a Si dangling bond (backed by three O) near the interface of SiO2 on the polar faces of 4H-SiC, 4.6 Å into the amorphous SiO2 from interface 1, the Si face, (0001), of 4H-SiC against SiO2, total charge +1, reaction: Si-H → bare Si + H on a nearby anion; HSE06 hybrid DFT (remark: one path at one site in one model; this method missed its lab check); energy of the transition state relative to the neutral passivated site alone and a hole at the valence edge of 4H-SiC 2.54 eV